* low-density a-InGaZnO4 model with ρ = 4.75 g·cm⁻³, O atom (bonded to 2 In, 1 Ga and 1 Zn; 3.41 Å from the defect) at an O vacancy holding one H (charge +1; as H on metal; the missing O was bonded to 1 In and 2 Ga; nearest metals In at 2.0 Å, Ga at 2.7 Å, Ga at 2.9 Å, Zn at 3.2 Å and Zn at 3.3 Å): HSE06 on r²SCAN geometries (remark: such values missed their lab check; a learned potential made the glass; includes a lasting rearrangement of the glass; the sign means little, as η is near 1) nuclear quadrupole coupling constant C_Q of ¹⁷O 3.36 MHz